Computed values

Co3 Zn1 (No. 221) was studied in r2SCAN, where its volume per atom equals 11.4 Å^3/atom.
Within r2SCAN, Al1 Mn1 O6 Sc2 (No. 187) is found to have a formation energy of -3.25 eV per atom.
Fe1 Hf2 N5 Zr1 (No. 36) was studied in r2SCAN, where its largest atomic magnetic moment equals 3.27 μ_B and its saturation magnetisation μ_0M_s equals 0.00 T.
Within r2SCAN, V4MoS8 (Cm) is found to have a net magnetic moment μ of 0.00 μB/atom.
Within r2SCAN+rVV10, Cu1 S4 Sb1 Sn1 (No. 62) is found to have a ρ_calc of 4.72 g/cm³ and a cohesive energy per atom of 3.63 eV per atom.
BaCrO3 (P4/mbm) was studied in HSE06, where its calculated smallest direct gap equals 2.00 eV.
Ir2 Pt1 Zr1 (No. 123) was studied in r2SCAN, where its formation energy equals -0.90 eV per atom.
Within r2SCAN, the (101) surface of Ti4ON4 (Cm) is found to have a specific surface energy of 1.31 J/m^2.